the gas-phase dissociation Zr(allyl)Cl3⁻ → Zr(allyl)Cl2⁻ + Cl was studied in ωB97M-V//ωB97X-D3(BJ) (remark: not checked against measurements), where its energy change on dissociation at 0 K equals 4.69 eV.